First-principles data

* amorphous Al2O3 layer on a bixbyite-structured In2O3(001) substrate, added F atom (bonded to 2 In at 2.10 to 2.38 Å with an angle of 100°; 0.3 Å into the bixbyite In2O3 from the interface) at an O vacancy with added 2 F (charge 0; 0.8 Å into the amorphous Al2O3 from the interface) in a stack: HSE06 (remark: one small model of the interface; includes a wider rearrangement of the stack) ground-state F partial charge from intrinsic atomic orbitals -0.51 e
* Al2O3 (amorphous, bare surface), surface Al atom (bonded to 4 O, and to Cl of the adsorbate; 1.0 Å below the adsorbate-free surface's top heavy atom) beside reacted SiCl4 (split into Cl2Si (on O) and 2 × Cl (on Al)), at a coverage of 0.90/nm²: HSE06 ΔSCF on r2SCAN+rVV10 geometries (remark: its lab check passed, but had no case like this; one small patch, and a learned potential made the glass; its calibration, in a metal, may not carry over; other products may be lower) Al 2p3/2 BE (vs. E_vac of the adsorbate-free surface, one-point calibration to experiment) 80.71 eV
* 4H-SiC (space group P63mc), interstitial O next to interstitial O, 4H polytype, charge +1, spin 1/2, about Cs symmetry: r2SCAN on HSE06 geometries (remark: this charge is never the stable one) N↑ − N↓ summed over all C atoms 0.85 electrons, N↑ − N↓ summed over all O atoms 0.07 electrons, N↑ − N↓ summed over all Si atoms 0.07 electrons
* tetragonal (P42/nmc) ZrO2 with La on 12.5% of the cation sites, Ge on 6.25% of the cation sites and compensating vacancies on 3.12% of the O sites, stress-free, one quasi-random Zr26La4Ge2O62 cell: PBEsol (remark: not checked against measurements; the tetragonal cell is distorted, and is tetragonal only on average) average high-frequency dielectric constant ε∞ 5.37
* gaseous TaS2, name: tantalum disulfide: ωB97X-D3(BJ) Hirshfeld charge on Ta 0.56 e, q_Hirshfeld per S atom -0.28 e, Hirshfeld atomic spin population of tantalum 1.03, Hirshfeld spin population on each S atom -0.02
* amorphous InGaZnO4 of low density (5.24 g/cm³), Ga atom (bonded to 4 O; 3.27 Å from the defect) at an O vacancy holding one H (charge -1; as H on metal; the missing O was bonded to 1 Ga and 2 Zn; nearest metals Zn at 1.3 Å, Zn at 1.6 Å, Ga at 1.7 Å, In at 3.1 Å and Zn at 3.5 Å): HSE06 on r2SCAN geometries (remark: such values missed their lab check; a learned potential made the glass; metals trap two of the electrons, and in HSE06 such forms are almost never as stable as charge +1) ⁷¹Ga QCC (C_Q) 17.4 MHz
* non-crystalline SiO2 with 4.1 surface OH groups per square nanometer, reaction [C6H4N3]* + Hf(NMe2)4 → NMe2* + [C6H4N3]Hf(NMe2)3 (Hf(NMe2)4 = tetrakis(dimethylamido)hafnium) at a full inhibitor layer of benzotriazole (bound by benzotriazole + OH* → C6H4N3* + H2O; 2.1 per nm²), lateral cell area 1.45 nm², under 10 Pa of gas: transition-state theory on ωB97M-V//r2SCAN+rVV10 (remark: not checked against measurements; an unconfirmed saddle; one patch of a glass that a learned potential made; the slab has a lower form; with estimated vibrations) log10 of the site-normalised net rate (s⁻¹) at 150 °C, parallel reactions not considered -0.7, log10 of the site-normalised net rate (s⁻¹) at 250 °C, parallel reactions not considered -1.5, log10 of the site-normalised net rate (s⁻¹) at 350 °C, parallel reactions not considered -2.0
* gas-phase reaction GeH3(OtBu) → GeH3(OH) + Me2C=CH2: transition-state theory on CCSD(T)//PBE0-D3(BJ) (remark: not checked against measurements) log10 of the first-order rate coefficient at the high-pressure limit, in s⁻¹, at 200 °C -13.6, log10 of the first-order rate coefficient at the high-pressure limit, in s⁻¹, at 300 °C -8.8, log10 of the first-order rate coefficient at the high-pressure limit, in s⁻¹, at 400 °C -5.4
* gaseous Hf(OSi(NH2)3)(CH3O)(MeCp)(CH3): ωB97X-D3(BJ) molecular dipole moment 0.82 D
* bare W(100) surface, one impact of a neutral 8 eV He atom, normally incident, aimed 1.21 Å from one top-layer W atom and 1.58 Å from another, substrate temperature 0 K, depths relative to the highest substrate atom, negative above it: r2SCAN molecular dynamics (remark: one trajectory, not a mean) kinetic energy of the target slab 92.9 fs into the simulation 0.26 eV
* Mo(110) slab with a p(2×1) array of O adatoms in threefold-coordinated hollows (½ monolayer), surface Mo atom (bonded to O and 10 Mo; 1.2 Å below the surface's top heavy atom; one of 8 alike): r2SCAN ΔSCF on r2SCAN+rVV10 geometries Mo 3d5/2 core-electron binding energy (CEBE) from EF on a scale anchored to one measured line 228.05 eV, Mo 3d5/2 CLS relative to the substrate component 0.16 eV, initial-state Mo 3d5/2 chemical shift referenced to the substrate signal 0.25 eV, final-state (screening) contribution to the Mo 3d5/2 binding energy shift from the substrate line -0.09 eV
* gaseous ZrHCl, name: chlorohydridozirconium: B2GP-PLYP-D3(BJ)//ωB97X-D3(BJ) (remark: the singlet is spin-contaminated, so the true gap is probably about twice this) electronic energy of the singlet state with respect to the triplet state 0.14 eV